First-principles data

| Crystal | Symmetry | Case | measured | Functional | Result |
|---|---|---|---|---|---|
| ClF2Rb | P4/mmm, No. 123 | - | - | r2SCAN+rVV10 | total magnetic moment per atom 0.00 μ_B/atom |
| NaRu2P2 (sodium ruthenium phosphide) | I4/mmm, No. 139 | - | - | phonons alone in PBEsol, at 300 K | 300 K mean free path of conduction electrons 5.8 nm |
| Hg2O12S3Zn2 | C2, No. 5 | NM calculation | - | r2SCAN+rVV10 | ρ_calc 5.53 g/cc; cohesive energy per atom 3.94 eV per atom |
| Ba-Rh-Bi compound BaRh4Bi12 | Im-3, No. 204 | - | - | a learned potential, quasi-harmonic to first order, on a structure that the potential relaxed and DFT didn't | αc (300 K, MLIP) 10.3 ppm/°C |
| RbRhH3 | Pm-3m | - | - | r²SCAN | ΔEf -0.06 eV per atom |
| KZn2(BO3)Cl2 | R32 | - | - | r²SCAN | ρ_calc 2.67 g/cc; E_hull (compound itself excluded from the hull) -13 meV per atom; cohesive energy per atom 4.39 eV per atom |
| AlMoO4 | C2/m | - | - | LDA | cell volume per atom 9.6 Å^3/atom |
| Ba2GaAlGe2 (barium gallium aluminum germanide) | P-6m2, No. 187 | - | - | r2SCAN+rVV10 | total magnetic moment per atom 0.00 μ_B/atom |
| Co2AlSi2 (cobalt aluminum silicide) | P-3m1, No. 164 | - | - | r2SCAN+rVV10 | principal EFG component Vzz at Al 4.17 10²¹ V/m²; Al quadrupolar asymmetry parameter ηQ 0.00; highest zero-field quadrupole transition frequency of aluminum-27 4.44 MHz; CQ(²⁷Al) 14.79 MHz |
| Tl4CaO3 (thallium calcium oxide) | R-3m, No. 166 | - | - | HSE06 | theoretical Eg (direct) 1.38 eV; ρ_calc 8.65 g/cc; E_hull (compound itself excluded from the hull) 2 meV per atom |
| TaOI2 | C2/m | - | - | r2SCAN+rVV10 | barrier height for layer gliding 4.35 meV/Å²; barrier height for layer gliding (at the higher-barrier gap where there are two) 4.35 meV/Å² |
| Ta2VSiC | Cmcm | - | - | r2SCAN, for the best-conducting or the mean polarisation | Epl of the lowest plasmon mode (best-conducting or average polarization) 21.91 eV |
| K2TaNbO6 (potassium tantalum niobium oxide) | Cm, No. 8 | - | - | r²SCAN | cell volume per atom 12.8 Å^3/atom |
| Yb-Rh-Cu compound Yb2RhCu3 | R-3m, No. 166 | - | - | PBEsol, Reuss's bound at 300 K | Reuss lower bound on the bulk modulus at T = 300 K from GGA-PBEsol 102 GPa |
| BaMn2N2 (barium manganese nitride) | I4/mmm, No. 139 | - | - | r2SCAN, averaged at 300 K | ⟨mh*⟩ 1.27 mₑ |
| Ag-Hg-Pb compound AgHgPb4 | I422, No. 97 | - | - | r²SCAN | cell volume per atom 27.6 Å^3/atom |
| Li-Tc-Ga compound LiTcGa2 | I4/mmm, No. 139 | - | - | GGA-PBEsol | electrical resistivity due to phonon scattering at 300 K along the least resistive direction 19.06 μΩ-cm; electrical resistivity anisotropy ratio (max/min) 1.86; resistivity due to phonon scattering at 77 K, calculated with Ziman's formula 3.60 μΩ-cm; relative temperature coefficient of the electron-phonon resistivity, d(ln ρ)/dT, at 300 K 0.37 % per K; Drude scattering time τ at 300 K 42.9 fs; PBEsol plasma energy 2.03 eV |
| cubic BaCl2 | Fm-3m | - | BaCl2 (Pnma): density 3.9 g/cm³ (given as relative density), cohesive energy 312 kcal/mol | r2SCAN+rVV10 | ρ_calc 3.57 g/cc; cohesive energy per atom 4.63 eV per atom |
| HfTiH3 (hafnium titanium hydride) | Cmme, No. 67 | - | - | GGA-PBEsol | lowest Γ-point optical vibrational wavenumber 117 cm-1; highest Γ-point phonon frequency without LO–TO splitting 1417 cm-1; frequency of H vibrating in phase with its periodic images 1265 cm-1 |
| Cu2GaITe2 | I-4m2, No. 119 | - | - | HSE06 | theoretical electronic band gap 1.11 eV |
| Ca-Mg-Pd compound CaMgPd2 | Fm-3m, No. 225 | - | - | r²SCAN | ρ_calc 6.18 g/cc; E_hull (compound itself excluded from the hull) 73 meV per atom; cohesive energy per atom 3.62 eV per atom; DOS at the Fermi level 0.37 per eV per atom |
| LiZnBO3 | C2/c | - | - | r²SCAN | ρ_calc 3.74 g/cc; E_hull (compound itself excluded from the hull) -3 meV per atom; cohesive energy per atom 5.22 eV per atom |
| ZrRhSi (zirconium rhodium silicide) | Pnma, No. 62 | - | band gap 0 eV (Co2P type, a metal, no gap) | r²SCAN | theoretical electronic band gap 0.00 eV |
| CO4Ta | Cmmm, No. 65 | - | - | r2SCAN+rVV10 | static dielectric constant ε0 18.5 |
| Li2SnGeO4 | Cm | - | - | GGA-PBEsol | maximum longitudinal piezoelectric stress coefficient 0.65 C m⁻²; d33,max 8.9 pC/N; maximum piezoelectric voltage constant g33 70.2 mV m/N; maximum shear-mode piezoelectric charge coefficient 21.2 pC/N; dh 3.3 pC/N; highest piezoelectric coupling k² for thickness-longitudinal vibration 3.3 % |
| YAlC (yttrium aluminum carbide) | Cmcm, No. 63 | - | - | GGA-PBEsol | room-temperature resistivity 20.7 μΩ-cm |
| NaBaSb (sodium barium antimonide) | P-62m, No. 189 | - | - | r2SCAN+rVV10, averaged at 300 K | ⟨mh*⟩ 0.36 mₑ |
| CrSBr | P42/mmc | - | CrSBr (Pmmn): density 4.099 g/cm³ (single crystal, 294 K, X-ray density, single-crystal X-ray diffraction) | r2SCAN+rVV10 | ρ_calc 4.27 g/cc; E_hull (compound itself excluded from the hull) 26 meV per atom; cohesive energy per atom 3.81 eV per atom |
| I3IrTe6 | R-3c, No. 167 | - | - | r2SCAN+D4 | cell volume per atom 35.0 Å^3/atom |
| Ti3WC4 (titanium tungsten carbide) | P4/mmm, No. 123 | - | - | r²SCAN | total magnetic moment per atom 0.00 μ_B/atom |
| ScWC2 (scandium tungsten carbide) | P6_3/mmc, No. 194 | - | - | GGA-PBEsol | logarithmically averaged phonon energy ħω_log 17.9 meV; intrinsic London penetration depth 80 nm; ξ0 (clean limit) 3 nm; superconducting gap variation over the Fermi surface 27 %; λ × mean-squared phonon energy 2568 meV² |
| BaPt2Bi2 | I4/mmm | - | - | GGA-PBEsol | theoretical electronic band gap 0.00 eV |